Calculated properties

[PBE+D3(BJ)] Mo2S7SeW2 in #6 (remark: doubtful): CBM effective mass = 0.58 m_e